{"formula": "H2O adsorbed on the β-Si3N4(0001) surface bearing 6.0 Cl and 6.0 NH groups per nm²", "case": "coverage 0.67 per nm², reacted: split into OH (on Si) and HCl (with Cl from the surface, unbound), 1 O-H bond opened", "xc": "RPBE-D3//r²SCAN+rVV10", "remark": "not checked against measurements; other products may be lower", "reactive adsorption energy E_ads vs. gas-phase adsorbate (more negative = stronger binding) [eV]": -0.39}